DFT results

Pt3Se2Te4 (No. 12), C2/m ordering, 39% unlike pairs by optB88-vdW (remark: doubtful: it includes the strain energy of another functional's geometry) => formation energy from the elements -0.2 eV per atom
tin(IV) sulfide (No. 122), -4.5% isotropic strain within the (100) plane by LDA => theoretical bandgap energy 1.3 eV; vs experimental value: unstrained SnS2 (berndtite, P-3m1): band gap = 2.1 eV
Er2Mn3As4 (P21/c) by PBE => lattice parameter along the a axis 6.877 Å, b-axis length 7.003 Å, c 7.281 Å, conventional-cell β 112.8 °
VSiCSn (Pmm2) by LDA (remark: not the ground state; doubtful) => D(E) averaged from about 0.2 eV below to about 0.2 eV above E_F 0.803 states/eV per atom, average v_F 2.259 10⁵ m/s